Relaxed structures from a DFT study of Ge on Ga's site next to Mn on Ga's site in GaN (P63mc)

They can include metastable forms and reference structures, such as a clean host or a free molecule. Learned potentials proposed many of the starting structures, and made any amorphous part.

A periodic cell (Ga148GeMnN150, charge +2, net moment 3 μB), relaxed in r2SCAN:
300
Lattice="15.919 0 0 -7.9595 13.7863 0 0 0 15.5531" pbc="T T T"
Ga 3.182 1.841 0.003
Ga 6.367 1.838 0.001
Ga 9.54 1.848 0.019
Ga -0.006 1.852 0.019
Ge -1.572 4.628 -0.001
Ga 1.617 4.618 0.01
Ga 4.78 4.594 -0.001
Ga 7.961 4.597 0
Ga 11.128 4.626 0.01
Ga 6.371 7.347 -0.001
Ga -3.201 7.369 0.009
Ga 0.028 7.369 0.01
Ga 3.195 7.353 0.001
Ga 9.543 7.362 0
Ga -4.779 10.116 -0.001
Ga -1.594 10.116 0.003
Ga 1.59 10.1 0.001
Ga 4.776 10.089 0.002
Ga 7.956 10.108 0
Ga 3.179 12.814 0.016
Ga 6.347 12.83 0.013
Ga -6.374 12.869 0.003
Ga -3.187 12.868 0.001
Ga -0.004 12.861 0.005
N 12.721 1.829 1.85
N -1.586 4.604 1.884
N 7.963 4.592 1.95
N 11.142 4.6 1.948
N -0.01 1.843 1.951
N 3.178 1.839 1.951
N 6.366 1.837 1.951
N 9.55 1.836 1.956
N 1.591 4.597 1.952
N 4.776 4.593 1.95
N 3.185 7.349 1.952
N 6.369 7.349 1.951
N -3.184 7.354 1.951
N 0.003 7.352 1.953
N 9.551 7.353 1.951
N -4.778 10.112 1.95
N -1.593 10.11 1.953
N 1.591 10.104 1.952
N 4.775 10.103 1.953
N 7.957 10.11 1.951
N 3.18 12.85 1.957
N -6.374 12.87 1.952
N -3.187 12.868 1.952
N -0.001 12.865 1.954
N 6.361 12.86 1.953
Ga 1.599 0.914 2.599
Ga 4.774 0.918 2.595
Ga 7.948 0.912 2.599
Ga 11.111 0.887 2.588
Ga 14.342 0.893 2.588
Ga 0.022 3.674 2.599
Ga 3.192 3.675 2.598
Ga 6.368 3.675 2.594
Ga 9.543 3.677 2.601
Ga 12.721 3.693 2.569
Ga 1.6 6.438 2.602
Ga 4.779 6.431 2.595
Ga 7.959 6.433 2.595
Ga 11.137 6.447 2.601
Ga -1.59 6.468 2.598
Ga -3.187 9.202 2.597
Ga -0.001 9.197 2.599
Ga 3.184 9.186 2.597
Ga 6.368 9.185 2.596
Ga 9.55 9.193 2.595
Ga -4.777 11.949 2.595
Ga -1.597 11.949 2.596
Ga 1.579 11.935 2.602
Ga 4.772 11.93 2.605
Ga 7.964 11.94 2.599
N 1.586 0.921 4.544
N 4.773 0.92 4.545
N 7.96 0.918 4.546
N 11.149 0.92 4.528
N 14.317 0.922 4.526
N -0.006 3.68 4.534
N 3.181 3.676 4.545
N 6.369 3.675 4.545
N 9.554 3.675 4.544
N 12.742 3.668 4.506
N -1.594 6.427 4.535
N 1.591 6.433 4.547
N 4.776 6.432 4.545
N 7.961 6.431 4.545
N 11.144 6.432 4.544
N -3.185 9.19 4.545
N -0.002 9.189 4.547
N 3.182 9.189 4.547
N 6.367 9.189 4.546
N 9.551 9.191 4.545
N -4.779 11.95 4.545
N -1.594 11.948 4.546
N 1.59 11.947 4.549
N 4.774 11.945 4.549
N 7.956 11.95 4.546
Ga -0.002 1.838 5.182
Ga 3.183 1.838 5.188
Ga 6.365 1.838 5.188
Ga 9.548 1.838 5.185
Ga 12.733 1.836 5.185
Ga -1.592 4.596 5.185
Ga 1.595 4.598 5.188
Ga 4.777 4.595 5.187
Ga 7.957 4.596 5.188
Ga 11.141 4.596 5.179
Ga -3.187 7.356 5.187
Ga 0.002 7.354 5.187
Ga 3.187 7.352 5.188
Ga 6.368 7.351 5.186
Ga 9.548 7.354 5.188
Ga -4.778 10.111 5.187
Ga -1.594 10.112 5.188
Ga 1.592 10.107 5.19
Ga 4.776 10.103 5.19
Ga 7.958 10.108 5.188
Ga -6.369 12.866 5.188
Ga -3.186 12.868 5.187
Ga -0.004 12.866 5.19
Ga 3.182 12.861 5.187
Ga 6.365 12.862 5.187
N -0.005 1.839 7.133
N 3.181 1.838 7.139
N 6.368 1.838 7.139
N 9.554 1.837 7.136
N 12.734 1.84 7.133
N -1.595 4.594 7.133
N 1.589 4.594 7.137
N 4.776 4.594 7.138
N 7.962 4.594 7.139
N 11.147 4.593 7.13
N -3.183 7.353 7.136
N -0.002 7.352 7.137
N 3.183 7.351 7.139
N 6.368 7.352 7.138
N 9.552 7.352 7.138
N -4.777 10.111 7.138
N -1.593 10.11 7.139
N 1.591 10.11 7.14
N 4.775 10.11 7.14
N 7.958 10.112 7.139
N -6.37 12.869 7.14
N -3.186 12.868 7.138
N 0 12.868 7.141
N 3.184 12.87 7.137
N 6.365 12.872 7.137
Ga 1.591 0.919 7.776
Ga 4.775 0.919 7.777
Ga 7.958 0.919 7.777
Ga 11.141 0.918 7.777
Ga 14.326 0.919 7.777
Ga 0 3.676 7.774
Ga 3.185 3.676 7.777
Ga 6.368 3.676 7.777
Ga 9.552 3.676 7.775
Ga 12.733 3.678 7.775
Ga -1.593 6.437 7.774
Ga 1.592 6.434 7.776
Ga 4.777 6.433 7.776
Ga 7.959 6.433 7.776
Ga 11.143 6.435 7.774
Ga -3.185 9.194 7.776
Ga -0.001 9.192 7.776
Ga 3.183 9.19 7.777
Ga 6.368 9.189 7.777
Ga 9.551 9.192 7.776
Ga -4.776 11.949 7.777
Ga -1.594 11.949 7.777
Ga 1.59 11.948 7.777
Ga 4.774 11.947 7.776
Ga 7.959 11.948 7.777
N 1.587 0.923 9.734
N 4.775 0.921 9.731
N 7.962 0.921 9.734
N 11.145 0.92 9.736
N 14.324 0.923 9.738
N -0.001 3.676 9.733
N 3.183 3.677 9.732
N 6.369 3.676 9.731
N 9.556 3.675 9.734
N 12.735 3.679 9.733
N -1.592 6.437 9.73
N 1.591 6.434 9.732
N 4.777 6.433 9.73
N 7.961 6.433 9.73
N 11.144 6.434 9.731
N -3.185 9.192 9.731
N -0.001 9.192 9.731
N 3.184 9.191 9.731
N 6.368 9.191 9.73
N 9.551 9.193 9.73
N 1.593 11.95 9.733
N 4.775 11.95 9.734
N -4.778 11.951 9.731
N -1.593 11.95 9.73
N 7.956 11.951 9.733
Ga 0 1.84 10.365
Ga 3.185 1.839 10.366
Ga 6.367 1.839 10.367
Ga 9.55 1.838 10.368
Ga 12.731 1.843 10.358
Ga -1.59 4.601 10.35
Ga 1.596 4.598 10.363
Ga 4.778 4.596 10.366
Ga 7.959 4.596 10.365
Ga 11.141 4.6 10.365
Ga -3.185 7.358 10.363
Ga 0.003 7.357 10.363
Ga 3.187 7.353 10.365
Ga 6.368 7.352 10.366
Ga 9.549 7.356 10.364
Ga -4.778 10.113 10.366
Ga -1.593 10.113 10.365
Ga 1.593 10.11 10.365
Ga 4.776 10.106 10.365
Ga 7.958 10.11 10.366
Ga -6.369 12.867 10.366
Ga -3.185 12.868 10.366
Ga -0.002 12.867 10.367
Ga 3.182 12.865 10.366
Ga 6.366 12.865 10.365
N -0.011 1.845 12.342
N 3.18 1.839 12.324
N 6.37 1.837 12.324
N 9.56 1.835 12.338
N 12.73 1.854 12.335
N -1.588 4.603 12.318
N 1.59 4.595 12.328
N 4.777 4.594 12.322
N 7.965 4.593 12.323
N 11.149 4.599 12.334
N -3.18 7.355 12.328
N 0.001 7.354 12.326
N 3.186 7.351 12.32
N 6.37 7.351 12.321
N 9.552 7.355 12.321
N -4.777 10.113 12.322
N -1.592 10.113 12.321
N 1.593 10.11 12.322
N 4.776 10.108 12.321
N 7.957 10.114 12.322
N -6.372 12.872 12.324
N -3.186 12.869 12.322
N 0 12.867 12.323
N 3.185 12.87 12.333
N 6.362 12.875 12.334
Ga 11.146 0.914 12.943
Ga 14.315 0.922 12.93
Ga 0.001 3.689 12.933
Ga 12.744 3.698 12.93
Ga -1.589 6.443 12.932
Ga 1.593 0.919 12.955
Ga 4.776 0.919 12.956
Ga 7.957 0.915 12.958
Ga 3.189 3.676 12.955
Ga 6.369 3.675 12.957
Ga 9.551 3.678 12.957
Ga 1.598 6.439 12.955
Ga 4.779 6.433 12.957
Ga 7.96 6.434 12.956
Ga 11.14 6.446 12.954
Ga -3.184 9.2 12.955
Ga -0.001 9.198 12.954
Ga 3.184 9.189 12.957
Ga 6.369 9.187 12.957
Ga 9.55 9.195 12.956
Ga 1.585 11.944 12.958
Ga 4.773 11.937 12.959
Ga 7.96 11.948 12.957
Ga -4.777 11.951 12.957
Ga -1.595 11.951 12.957
N 1.559 0.936 14.915
N 4.771 0.922 14.913
N 7.977 0.917 14.915
N 14.254 0.941 14.947
N -0.052 3.719 14.933
N 3.172 3.676 14.912
N 6.374 3.673 14.913
N 9.578 3.671 14.915
N 12.823 3.727 14.947
N -1.582 6.393 14.931
N 1.594 6.436 14.912
N 4.778 6.429 14.912
N 7.966 6.429 14.911
N 11.147 6.44 14.911
N -3.18 9.188 14.912
N -0.008 9.185 14.911
N 3.181 9.186 14.912
N 6.37 9.186 14.912
N 9.551 9.197 14.911
N 1.585 11.94 14.913
N 4.77 11.933 14.914
N -4.784 11.956 14.913
N -1.595 11.951 14.913
N 7.948 11.961 14.914
N 11.2 0.898 14.96
Mn 12.723 1.827 15.536

A periodic cell (Ga148GeMnN150, charge +1, net moment 4 μB), relaxed in r2SCAN:
300
Lattice="15.919 0 0 -7.9595 13.7863 0 0 0 15.5531" pbc="T T T"
Ga 0.018 1.826 0.014
Ga 3.184 1.836 0
Ga 6.367 1.838 -0.001
Ga 9.537 1.851 0.004
Ga 1.611 4.596 0.008
Ga 4.78 4.595 0.001
Ga 7.949 4.599 0
Ga -3.204 7.378 0.006
Ga 0.004 7.369 0.006
Ga 3.183 7.352 0.001
Ga 6.365 7.352 0
Ga -4.782 10.117 0.002
Ga -1.595 10.114 0.001
Ga 1.594 10.114 0.001
Ga 4.774 10.099 0.001
Ga 7.956 10.108 -0.001
Ga 3.186 12.842 0.009
Ga 6.358 12.843 0.008
Ga -6.365 12.858 0.004
Ga -3.185 12.867 0
Ga -0.003 12.866 0.002
N 9.555 1.841 1.949
N 12.737 1.838 1.877
N -1.561 4.612 1.914
N 11.145 4.598 1.945
N 0.002 1.833 1.957
N 3.184 1.838 1.953
N 6.37 1.839 1.951
N 1.606 4.598 1.958
N 4.781 4.596 1.954
N 7.962 4.596 1.952
N -3.187 7.361 1.956
N 0.009 7.364 1.956
N 3.186 7.354 1.954
N 6.368 7.353 1.952
N 9.551 7.353 1.951
N -4.778 10.112 1.954
N -1.592 10.113 1.954
N 1.596 10.115 1.953
N 4.776 10.11 1.953
N 7.958 10.111 1.952
N -6.368 12.865 1.955
N -3.184 12.868 1.953
N 0.002 12.869 1.954
N 3.187 12.868 1.953
N 6.365 12.866 1.952
Ga 1.602 0.913 2.599
Ga 4.778 0.919 2.593
Ga 7.955 0.918 2.594
Ga 11.127 0.91 2.59
Ga 14.344 0.907 2.591
Ga 0.028 3.674 2.589
Ga 3.195 3.675 2.597
Ga 6.37 3.677 2.594
Ga 9.549 3.681 2.595
Ga 12.738 3.698 2.562
Ga 1.598 6.438 2.597
Ga 4.778 6.434 2.594
Ga 7.959 6.435 2.593
Ga 11.142 6.442 2.593
Ga -1.585 6.464 2.585
Ga -3.185 9.2 2.597
Ga 0.003 9.201 2.596
Ga 3.184 9.19 2.595
Ga 6.368 9.189 2.594
Ga 9.551 9.192 2.593
Ga -4.774 11.948 2.596
Ga 1.588 11.947 2.597
Ga 4.776 11.94 2.6
Ga 7.964 11.943 2.596
Ga -1.593 11.95 2.594
N 1.592 0.919 4.548
N 4.777 0.92 4.545
N 7.963 0.921 4.544
N 11.152 0.925 4.531
N 14.322 0.923 4.532
N 0.001 3.678 4.537
N 3.186 3.676 4.548
N 6.37 3.677 4.546
N 9.556 3.677 4.543
N 12.746 3.675 4.509
N -1.591 6.433 4.536
N 1.593 6.434 4.548
N 4.776 6.434 4.546
N 7.961 6.434 4.545
N 11.145 6.433 4.543
N -3.183 9.193 4.548
N 0.001 9.194 4.548
N 3.184 9.192 4.547
N 6.368 9.191 4.546
N 9.551 9.191 4.545
N -4.776 11.949 4.547
N 4.776 11.948 4.546
N 7.959 11.95 4.546
N -1.591 11.95 4.546
N 1.594 11.951 4.547
Ga 0.002 1.84 5.183
Ga 3.186 1.839 5.188
Ga 6.368 1.839 5.186
Ga 9.552 1.84 5.182
Ga 12.738 1.842 5.183
Ga -1.586 4.599 5.18
Ga 1.597 4.598 5.187
Ga 4.778 4.596 5.187
Ga 7.96 4.597 5.185
Ga 11.147 4.597 5.176
Ga -3.183 7.355 5.184
Ga 0.003 7.355 5.186
Ga 3.185 7.353 5.188
Ga 6.368 7.353 5.186
Ga 9.551 7.354 5.185
Ga -4.776 10.111 5.187
Ga -1.591 10.112 5.188
Ga 1.593 10.111 5.188
Ga 4.776 10.108 5.188
Ga 7.959 10.109 5.186
Ga -6.367 12.866 5.188
Ga -3.183 12.868 5.186
Ga 0 12.868 5.187
Ga 3.185 12.868 5.184
Ga 6.367 12.866 5.185
N -0.002 1.84 7.135
N 3.183 1.838 7.14
N 6.368 1.838 7.138
N 9.553 1.838 7.133
N 12.736 1.842 7.133
N -1.592 4.595 7.132
N 1.589 4.595 7.14
N 4.775 4.595 7.139
N 7.961 4.595 7.137
N 11.148 4.594 7.129
N -3.182 7.352 7.136
N -0.002 7.352 7.139
N 3.182 7.352 7.14
N 6.367 7.352 7.138
N 9.552 7.352 7.137
N -4.776 10.11 7.138
N -1.592 10.11 7.14
N 1.591 10.11 7.14
N 4.775 10.111 7.139
N 7.959 10.11 7.138
N -6.369 12.868 7.14
N -3.184 12.868 7.138
N 0 12.868 7.139
N 3.184 12.87 7.135
N 6.367 12.87 7.136
Ga 1.592 0.919 7.777
Ga 4.776 0.919 7.778
Ga 7.959 0.919 7.776
Ga 11.142 0.919 7.773
Ga 14.328 0.919 7.774
Ga -0.001 3.677 7.779
Ga 3.183 3.676 7.779
Ga 6.367 3.676 7.776
Ga 9.553 3.677 7.772
Ga 12.737 3.68 7.777
Ga -1.592 6.433 7.779
Ga 1.591 6.433 7.779
Ga 4.775 6.433 7.777
Ga 7.959 6.434 7.776
Ga 11.144 6.434 7.773
Ga -3.184 9.191 7.776
Ga -0.001 9.191 7.778
Ga 3.183 9.19 7.778
Ga 6.367 9.19 7.777
Ga 9.551 9.191 7.776
Ga -4.775 11.948 7.777
Ga -1.593 11.948 7.777
Ga 1.591 11.948 7.776
Ga 4.775 11.948 7.776
Ga 7.959 11.947 7.776
N 1.588 0.92 9.732
N 4.774 0.919 9.731
N 7.959 0.92 9.73
N 11.141 0.918 9.728
N 14.327 0.918 9.73
N -0.005 3.676 9.738
N 3.18 3.676 9.733
N 6.366 3.676 9.729
N 9.551 3.676 9.728
N 12.736 3.678 9.734
N -1.594 6.43 9.736
N 1.587 6.431 9.735
N 4.773 6.433 9.731
N 7.958 6.433 9.729
N 11.142 6.432 9.728
N -3.185 9.19 9.73
N -0.002 9.188 9.733
N 3.182 9.189 9.731
N 6.366 9.19 9.73
N 9.55 9.19 9.729
N -4.777 11.948 9.729
N -1.593 11.948 9.73
N 1.591 11.948 9.73
N 4.774 11.948 9.731
N 7.957 11.948 9.731
Ga 0 1.837 10.369
Ga 3.183 1.838 10.369
Ga 6.366 1.838 10.367
Ga 9.549 1.838 10.365
Ga 12.733 1.836 10.352
Ga -1.593 4.596 10.38
Ga 1.59 4.595 10.373
Ga 4.774 4.595 10.368
Ga 7.956 4.596 10.365
Ga 11.139 4.597 10.365
Ga -3.187 7.354 10.368
Ga -0.003 7.352 10.373
Ga 3.182 7.351 10.369
Ga 6.365 7.352 10.367
Ga 9.549 7.353 10.366
Ga -4.778 10.11 10.367
Ga -1.594 10.11 10.369
Ga 1.59 10.108 10.368
Ga 4.774 10.106 10.366
Ga 7.958 10.108 10.367
Ga -6.368 12.866 10.366
Ga -3.185 12.867 10.368
Ga -0.002 12.866 10.366
Ga 3.182 12.864 10.365
Ga 6.367 12.864 10.365
N -0.007 1.833 12.333
N 3.18 1.837 12.324
N 6.367 1.837 12.322
N 9.554 1.836 12.327
N 12.732 1.83 12.312
N 1.585 4.591 12.332
N 4.773 4.594 12.321
N 7.956 4.595 12.319
N 11.139 4.595 12.324
N -0.007 7.35 12.332
N 3.179 7.35 12.324
N -3.189 7.354 12.324
N 6.364 7.351 12.321
N 9.548 7.352 12.321
N -4.78 10.11 12.32
N -1.594 10.11 12.323
N 1.59 10.109 12.322
N 4.773 10.108 12.321
N 7.956 10.11 12.322
N -6.37 12.865 12.32
N -3.186 12.867 12.322
N -0.002 12.867 12.321
N 3.182 12.867 12.326
N 6.364 12.867 12.328
N -1.6 4.591 12.353
Ga 11.142 0.916 12.936
Ga 14.32 0.916 12.937
Ga 12.718 3.662 12.941
Ga 1.594 0.912 12.96
Ga 4.774 0.917 12.959
Ga 7.955 0.916 12.957
Ga 0.002 3.669 12.972
Ga 3.185 3.674 12.963
Ga 6.364 3.676 12.958
Ga 9.542 3.678 12.957
Ga -1.603 6.445 12.971
Ga 1.589 6.433 12.966
Ga 4.773 6.432 12.96
Ga 7.955 6.434 12.958
Ga 11.138 6.437 12.957
Ga -3.188 9.196 12.961
Ga -0.003 9.194 12.962
Ga 3.18 9.188 12.96
Ga 6.366 9.188 12.958
Ga 9.549 9.191 12.958
Ga -4.777 11.947 12.958
Ga -1.595 11.948 12.96
Ga 1.586 11.945 12.957
Ga 4.773 11.94 12.956
Ga 7.961 11.945 12.957
N 1.586 0.903 14.915
N 4.776 0.918 14.914
N 7.971 0.918 14.912
N 11.187 0.931 14.932
N 14.268 0.942 14.932
N 0.038 3.636 14.942
N 12.684 3.581 14.914
N 3.193 3.673 14.915
N 6.368 3.674 14.912
N 9.539 3.676 14.911
N 1.586 6.432 14.919
N 4.774 6.433 14.914
N 7.957 6.433 14.912
N 11.144 6.424 14.912
N -1.612 6.487 14.939
N -3.194 9.208 14.914
N 0.003 9.205 14.915
N 3.181 9.191 14.914
N 6.366 9.19 14.912
N 9.548 9.192 14.913
N 4.773 11.943 14.912
N -4.778 11.95 14.912
N -1.591 11.952 14.914
N 1.596 11.959 14.913
N 7.951 11.957 14.914
Ge 12.724 1.834 15.538
Mn -1.547 4.623 15.545
Ga 11.122 4.595 15.55
Ga 9.546 7.352 15.551

A periodic cell (Ga148GeMnN150, net moment 5 μB), relaxed in r2SCAN:
300
Lattice="15.919 0 0 -7.9595 13.7863 0 0 0 15.5531" pbc="T T T"
Ga 6.366 1.839 -0.001
Ga 0.019 1.862 0.003
Ga 9.538 1.851 0.005
Mn -1.584 4.609 0.004
Ga 4.779 4.596 0.001
Ga 7.95 4.599 0.002
Ga 11.127 4.588 0.005
Ga 3.18 7.35 -0.002
Ga 6.368 7.353 0
Ga -4.779 10.115 0.002
Ga 1.595 10.113 0.001
Ga 4.777 10.1 0.001
Ga 7.958 10.109 0
Ga 3.186 12.841 0.011
Ga -6.366 12.863 0.004
Ga -3.186 12.867 0
Ga -0.003 12.865 0.002
Ga 6.36 12.854 0.008
N 12.729 1.834 1.885
N 0 1.837 1.954
N 3.182 1.838 1.951
N 6.368 1.838 1.952
N 9.551 1.838 1.952
N 1.595 4.594 1.954
N 4.778 4.596 1.955
N 7.958 4.596 1.955
N 11.139 4.592 1.955
N -3.185 7.357 1.955
N 0.001 7.357 1.953
N 3.184 7.353 1.953
N 6.368 7.353 1.954
N 9.552 7.352 1.952
N -4.778 10.112 1.956
N -1.592 10.111 1.952
N 1.594 10.113 1.954
N 4.776 10.11 1.954
N 7.958 10.111 1.953
N -6.369 12.866 1.957
N -3.185 12.868 1.953
N 0 12.868 1.954
N 3.184 12.864 1.956
N 6.365 12.868 1.954
N -1.591 4.595 2.062
Ga 1.594 0.919 2.593
Ga 4.773 0.92 2.591
Ga 7.953 0.917 2.594
Ga 11.127 0.91 2.591
Ga 14.343 0.916 2.588
Ga -0.003 3.686 2.604
Ga 3.182 3.679 2.591
Ga 6.365 3.677 2.594
Ga 9.548 3.681 2.597
Ga 12.742 3.702 2.6
Ga -1.591 6.432 2.601
Ga 1.587 6.432 2.588
Ga 4.774 6.434 2.592
Ga 7.96 6.435 2.593
Ga 11.148 6.437 2.591
Ga -3.184 9.19 2.591
Ga -0.001 9.188 2.59
Ga 3.182 9.188 2.593
Ga 6.368 9.189 2.594
Ga 9.552 9.19 2.592
Ga -4.776 11.948 2.595
Ga -1.595 11.946 2.592
Ga 1.586 11.944 2.597
Ga 4.776 11.942 2.599
Ga 7.963 11.945 2.595
N 1.591 0.917 4.546
N 4.775 0.919 4.544
N 7.96 0.919 4.546
N 11.146 0.92 4.535
N 14.32 0.922 4.534
N 3.186 3.676 4.546
N 6.368 3.676 4.547
N 9.548 3.676 4.547
N 1.592 6.434 4.546
N 4.776 6.434 4.545
N 7.959 6.434 4.546
N 11.143 6.432 4.546
N -3.186 9.194 4.546
N 0.001 9.194 4.545
N 3.184 9.192 4.546
N 6.367 9.191 4.546
N 9.55 9.191 4.545
N -4.777 11.949 4.547
N -1.592 11.95 4.545
N 4.775 11.947 4.547
N 7.957 11.949 4.546
N 1.592 11.95 4.547
N 0.01 3.67 4.564
N 12.723 3.663 4.553
N -1.593 6.445 4.563
Ga 0.001 1.839 5.187
Ga 3.183 1.839 5.184
Ga 6.366 1.838 5.185
Ga 9.55 1.839 5.184
Ga 12.733 1.837 5.194
Ga -1.591 4.596 5.169
Ga 1.595 4.596 5.188
Ga 4.775 4.596 5.184
Ga 7.957 4.596 5.186
Ga 11.14 4.595 5.188
Ga -3.184 7.356 5.188
Ga 0 7.355 5.187
Ga 3.182 7.352 5.183
Ga 6.367 7.352 5.185
Ga 9.552 7.352 5.184
Ga -4.776 10.11 5.184
Ga -1.593 10.11 5.183
Ga 1.591 10.109 5.185
Ga 4.775 10.107 5.187
Ga 7.959 10.109 5.186
Ga -6.367 12.867 5.185
Ga -3.184 12.868 5.185
Ga -0.002 12.867 5.186
Ga 3.183 12.866 5.184
Ga 6.366 12.868 5.183
N -0.002 1.835 7.139
N 3.183 1.838 7.137
N 6.367 1.838 7.139
N 9.551 1.837 7.136
N 12.734 1.835 7.143
N -1.594 4.594 7.131
N 1.594 4.596 7.141
N 4.776 4.596 7.137
N 7.959 4.595 7.139
N 11.141 4.595 7.14
N -3.187 7.354 7.141
N 0.001 7.355 7.141
N 3.185 7.354 7.136
N 6.368 7.353 7.138
N 9.55 7.353 7.137
N -4.777 10.111 7.137
N -1.592 10.111 7.136
N 1.592 10.111 7.138
N 4.776 10.111 7.139
N 7.959 10.11 7.138
N -6.369 12.867 7.138
N -3.184 12.868 7.138
N -0.001 12.868 7.139
N 3.183 12.868 7.136
N 6.367 12.867 7.135
Ga 1.592 0.919 7.776
Ga 4.774 0.919 7.777
Ga 7.958 0.919 7.778
Ga 11.14 0.918 7.778
Ga 14.328 0.917 7.777
Ga -0.003 3.678 7.773
Ga 3.184 3.676 7.776
Ga 6.366 3.677 7.777
Ga 9.551 3.676 7.778
Ga 12.737 3.68 7.774
Ga -1.592 6.432 7.773
Ga 1.593 6.435 7.775
Ga 4.775 6.434 7.776
Ga 7.959 6.434 7.777
Ga 11.142 6.435 7.776
Ga -3.184 9.192 7.776
Ga -0.001 9.192 7.776
Ga 3.183 9.19 7.777
Ga 6.368 9.19 7.777
Ga 9.551 9.191 7.777
Ga -4.776 11.948 7.776
Ga -1.593 11.947 7.777
Ga 1.591 11.947 7.777
Ga 4.775 11.948 7.777
Ga 7.959 11.948 7.777
N 1.592 0.919 9.729
N 4.775 0.919 9.731
N 7.959 0.92 9.732
N 11.139 0.917 9.731
N 14.327 0.916 9.728
N -0.002 3.676 9.728
N 3.186 3.675 9.728
N 6.367 3.676 9.73
N 9.55 3.674 9.732
N 12.735 3.677 9.729
N -1.592 6.433 9.727
N 1.594 6.435 9.724
N 4.776 6.434 9.729
N 7.959 6.434 9.73
N 11.14 6.433 9.727
N -3.185 9.194 9.727
N -0.001 9.194 9.727
N 3.184 9.191 9.729
N 6.367 9.191 9.731
N 9.551 9.191 9.73
N -4.777 11.949 9.729
N -1.593 11.949 9.73
N 1.592 11.949 9.731
N 4.775 11.949 9.732
N 7.958 11.948 9.731
Ga 0 1.838 10.364
Ga 3.183 1.839 10.37
Ga 6.366 1.839 10.369
Ga 9.55 1.839 10.37
Ga 12.735 1.838 10.353
Ga -1.591 4.598 10.376
Ga 1.593 4.598 10.363
Ga 4.775 4.596 10.369
Ga 7.958 4.596 10.368
Ga 11.143 4.597 10.366
Ga -3.185 7.354 10.363
Ga 0.001 7.353 10.363
Ga 3.183 7.352 10.369
Ga 6.367 7.352 10.369
Ga 9.551 7.353 10.37
Ga -4.776 10.11 10.369
Ga -1.593 10.109 10.37
Ga 1.591 10.108 10.368
Ga 4.775 10.108 10.368
Ga 7.96 10.109 10.369
Ga -6.367 12.868 10.368
Ga -3.185 12.867 10.369
Ga -0.002 12.866 10.368
Ga 3.182 12.865 10.368
Ga 6.368 12.866 10.369
N -0.005 1.829 12.316
N 3.181 1.838 12.324
N 6.368 1.838 12.323
N 9.554 1.836 12.331
N 12.733 1.829 12.306
N -1.596 4.594 12.332
N 1.598 4.6 12.308
N 4.777 4.596 12.321
N 7.959 4.595 12.321
N 11.141 4.595 12.32
N -3.192 7.358 12.308
N 0.007 7.357 12.308
N 3.186 7.354 12.321
N 6.368 7.353 12.322
N 9.551 7.352 12.323
N -4.778 10.112 12.32
N -1.593 10.11 12.322
N 1.594 10.112 12.321
N 4.776 10.11 12.322
N 7.959 10.111 12.323
N -6.369 12.866 12.321
N -3.185 12.868 12.322
N -0.001 12.867 12.322
N 3.183 12.868 12.328
N 6.366 12.869 12.33
Ga 11.147 0.919 12.942
Ga 14.323 0.924 12.937
Ga 12.729 3.666 12.947
Ga 1.589 0.918 12.962
Ga 4.773 0.919 12.961
Ga 7.956 0.917 12.96
Ga 0.013 3.675 12.966
Ga 3.182 3.68 12.963
Ga 6.366 3.678 12.961
Ga 9.55 3.681 12.962
Ga 1.589 6.433 12.959
Ga 4.775 6.433 12.961
Ga 7.96 6.434 12.961
Ga 11.148 6.435 12.958
Ga -1.592 6.451 12.965
Ga -3.186 9.19 12.963
Ga 0 9.188 12.963
Ga 3.182 9.189 12.961
Ga 6.368 9.189 12.96
Ga 9.553 9.191 12.961
Ga -4.777 11.947 12.961
Ga -1.595 11.946 12.961
Ga 1.588 11.946 12.959
Ga 4.775 11.943 12.96
Ga 7.962 11.948 12.959
N 1.586 0.9 14.915
N 4.776 0.918 14.914
N 7.969 0.917 14.915
N 11.182 0.921 14.935
N 14.267 0.947 14.932
N 0.089 3.628 14.876
N 12.635 3.554 14.894
N 3.204 3.677 14.914
N 6.369 3.675 14.914
N 9.532 3.676 14.915
N 1.594 6.437 14.912
N 4.779 6.436 14.915
N 7.96 6.435 14.915
N 11.15 6.421 14.913
N -1.594 6.542 14.874
N -3.197 9.211 14.914
N 0.012 9.214 14.913
N 3.186 9.193 14.914
N 6.369 9.192 14.913
N 9.549 9.191 14.915
N 4.776 11.944 14.915
N -4.779 11.95 14.914
N -1.592 11.952 14.914
N 1.596 11.959 14.914
N 7.951 11.958 14.915
Ga 3.179 1.841 15.548
Ge 12.718 1.838 15.543
Ga 1.595 4.591 15.547
Ga -3.173 7.362 15.549
Ga -0.007 7.36 15.546
Ga -1.593 10.108 15.549
Ga 9.557 7.349 15.551
